* tetragonal SrZn2Sb2(001) surface (I4/mmm, tetragonal): r2SCAN surface formation energy 0.34 J/m2
* Li2PdGa (F-43m): r2SCAN atomic volume 13.8 Å³ per atom
* 2H-SiC (P6_3mc, hexagonal): r2SCAN+rVV10 compression modulus 230 GPa [experiment: SiC (β (cubic), F-43m): bulk modulus = 224 GPa]
* SrCoRuO5 (C2/c): r2SCAN total magnetic moment per atom 0.12 μB/atom
* orthorhombic LaSbS3 (Pnma, orthorhombic): r2SCAN+rVV10 atomic volume 25.2 Å³ per atom
* Nb2VC2 (R3m), (01-15) surface: r2SCAN surface formation energy 2.03 J/m2
* hexagonal ZrMoN2 (P6_3/mmc, hexagonal): r2SCAN E_form -1.02 eV/atom
* orthorhombic BiInTe (Pnma, orthorhombic): HSEsol theoretical band gap 0.88 eV
* orthorhombic Sr3Ni4As4 (Immm, orthorhombic): r2SCAN compression modulus 80 GPa
* orthorhombic Li3Sr3Ni4N4(101) surface (Immm, orthorhombic): r2SCAN surface formation energy 0.86 J/m2
* brownmillerite Sr2In2O5 (Ima2, orthorhombic): HSE06 theoretical band gap 2.36 eV
* Zn3BeS4 (R3m): r2SCAN lattice thermal conductivity along the a axis at room temperature from the Boltzmann transport equation with r2SCAN 19.20 W/(m K), lattice thermal cond. κ_latt ∥ b (T = 300 K, r2SCAN, Boltzmann eq.) 19.20 W/(m K), lattice thermal conductivity along the c axis at room temperature (BTE, r2SCAN) 16.76 W/(m K), mean free path above which phonons carry half of the heat at room temperature (Boltzmann transport, r²SCAN) 156.9 nm, Tr(κL)/3 of the isotopically pure material at room temperature (BTE, r2SCAN functional) 19.67 W/(m K), τ_4ph⁻¹/τ_tot⁻¹ for heat-carrying modes (r2SCAN-BTE, T = 300 K) 11.1 %
* orthorhombic SiSe (Pnma, orthorhombic): r2SCAN+D4 shear modulus μ 18 GPa, Young's modulus 43 GPa
* tetragonal Cu5ZnP (P4/mmm, tetragonal): r2SCAN E_form -0.06 eV/atom
* Li2CaSiO4 (I-42m), temperature: 300: HSE06 lattice thermal conductivity along the c axis at room temperature (BTE, HSE06) 4.78 W/(m K)
* hexagonal RaAl(BO3)F2(10-12) surface (P-62c, hexagonal): r2SCAN surface formation energy 0.71 J/m2